Within r2SCAN+rVV10, a Xe atom (bonded to Ru of the surface) of reacted XeF2 (split into Xe (on Ru) and 2 × F (on Ru)) on bare Ru(0001) surface (coverage 0.99 per nm²) (remark: other products may be lower) is found to have a bond length Xe-Ru (to the surface) of 2.93 Å and a height above the adsorbate-free surface's top heavy atom of 2.9 Å.